DFT results

[optB88-vdW] Pb2SnSiSb4 (I-4), at 3 GPa: average volume per atom = 28.3 Å³/atom
[HSE06] Pt10GaPb (Pmmm): average volume per atom = 15.7 Å³/atom